DFT results

At the optB86b-vdW level, ZrSSe (S-Zr-Se upward) on SnSe$_{2}$, AbC BaC stacked heterobilayer (stacking listed bottom to top, anions in uppercase, layers strained to a common in-plane lattice constant) (remark: not checked against measurements; sensitive to the choice of valence shells) shows an energy relative to AbC AcB stacking of -13.07 meV per unit cell and an interlayer spacing between the facing atomic planes of 2.995 Å.
According to LDA on r²SCAN+rVV10 geometries, a freestanding Hf$_{0.5}$Zr$_{0.5}$O$_{2}$ membrane with (001) faces and 2 cation layers, derived from the monoclinic P21/c polymorph (Hf and Zr alternating plane by plane, 2 surface O swapped for 2 F apiece on each side of a cell of area 27 Å²) (remark: not checked against measurements) has a magnitude of the difference between its faces' vacuum levels of 0.05 eV.